Cu4In3AlO8 (space group #10) by r²SCAN+D3(BJ) (remark: doubtful: it includes the strain energy of another functional's geometry) -> formation energy from the elements -1.50 eV per atom
Lu2GaAlO6 (space group #146) by GGA-PBE -> a 5.328 Å, unit cell dimension c 13.49 Å, mass per unit volume 8.152 g/cc, avg. NN distance rNN 1.984 Å
w-aluminum nitride, (10-10)-oriented surface, d_slab = 5.4 Å by GGA-PBEsol -> calculated bandgap energy 2.63 eV [measured: bulk AlN (wurtzite, P63mc): band gap = 6.2 eV (298 K)]
Al4N3P (space group P3m1), (11-20) surface, 4.9 Å film by LDA -> conduction band minimum below the vacuum level 3.82 eV